Calculated properties

an extra B atom in amorphous Ti37Al27C36, relaxed from the largest voids, mean over sites by r²SCAN (remark: a learned potential made the glass) → magnetic moment of B at the saddle point of the lowest-barrier hop 0.0 μ_B, shortest interatomic distance to B at the saddle point of the minimum-barrier jump 1.82 Å